Calculated properties

[r²SCAN+rVV10] Cd4SiSe6 [Cc]: lattice contribution to the thermal conductivity along a at 300 K (Boltzmann transport, r2SCAN functional) = 0.97 W/mK, κL along b at 300 K (r2SCAN, phonon BTE) = 0.83 W/mK, κph ∥ c (300 K, BTE, r2SCAN) = 1.06 W/mK, Λ at κ_cum/κL = 0.5 (r2SCAN phonon BTE, 300 K) = 71.4 nm, average lattice thermal conductivity κL at 300 K without isotope scattering (Boltzmann transport equation, r2SCAN) = 0.97 W/mK, fractional four-phonon contribution to the inverse lifetime of heat-carrying phonons at 300 K from Boltzmann transport theory at the r2SCAN level = 23.0 %
[r²SCAN+rVV10] Mg2TaN3 [Cmc21]: lattice contribution to the thermal conductivity along a at 300 K (Boltzmann transport, r2SCAN functional) = 31.73 W/mK, κL along b at 300 K (r2SCAN, phonon BTE) = 31.90 W/mK, κph ∥ c (300 K, BTE, r2SCAN) = 37.65 W/mK, Λ at κ_cum/κL = 0.5 (r2SCAN phonon BTE, 300 K) = 176.8 nm, average lattice thermal conductivity κL at 300 K without isotope scattering (Boltzmann transport equation, r2SCAN) = 34.51 W/mK, fractional four-phonon contribution to the inverse lifetime of heat-carrying phonons at 300 K from Boltzmann transport theory at the r2SCAN level = 2.2 %
[r²SCAN+rVV10] ZnIn4P4S [R3m]: lattice contribution to the thermal conductivity along a at 300 K (Boltzmann transport, r2SCAN functional) = 11.55 W/mK, κL along b at 300 K (r2SCAN, phonon BTE) = 11.55 W/mK, κph ∥ c (300 K, BTE, r2SCAN) = 12.63 W/mK, Λ at κ_cum/κL = 0.5 (r2SCAN phonon BTE, 300 K) = 170.4 nm, average lattice thermal conductivity κL at 300 K without isotope scattering (Boltzmann transport equation, r2SCAN) = 12.02 W/mK, fractional four-phonon contribution to the inverse lifetime of heat-carrying phonons at 300 K from Boltzmann transport theory at the r2SCAN level = 17.1 %
[r²SCAN+rVV10] RbInTe2 [I4/mcm]: lattice contribution to the thermal conductivity along a at 300 K (Boltzmann transport, r2SCAN functional) = 1.01 W/mK, κL along b at 300 K (r2SCAN, phonon BTE) = 1.01 W/mK, κph ∥ c (300 K, BTE, r2SCAN) = 2.35 W/mK, Λ at κ_cum/κL = 0.5 (r2SCAN phonon BTE, 300 K) = 15.8 nm, average lattice thermal conductivity κL at 300 K without isotope scattering (Boltzmann transport equation, r2SCAN) = 1.46 W/mK, fractional four-phonon contribution to the inverse lifetime of heat-carrying phonons at 300 K from Boltzmann transport theory at the r2SCAN level = 13.0 %